DFT results

At the PET-MAD-S 1.6 (machine-learned potential) level, KLi2F3 (I4/mmm) shows a lowest optical phonon at the zone centre (negative if imaginary) of 106.5 cm⁻¹.